crystal, symmetry, case, experimental value, theory, remark, result
calcium zinc oxysulfide (CaZnOS), P63mc, "(11-20) surface plane, 9.3 Å film", -, DFT (LDA), -, ionisation energy 5.34 eV
MgTaRh2, I4/mmm, -, -, DFT-PBEsol, without LO-TO splitting, highest phonon wavenumber at q = 0 (without LO–TO splitting) 330 cm-1
ordered Cd0.5Hg0.5S, R3m, "copper incorporated on the mercury sublattice (Cu_{Hg}), 1 in 7", -, hybrid DFT (HSE06), doubtful, theoretical max. energy gap near EF 0.571 eV; theoretical energy of the lowest unoccupied state relative to the highest occupied state 0.571 eV
α-gallium oxide, R-3c, -, "band gap = 5.1 eV (α, corundum)", r2SCAN+D3(BJ)-ATM, -, theoretical max. energy gap near EF 3.608 eV; theoretical energy of the lowest unoccupied state relative to the highest occupied state 3.608 eV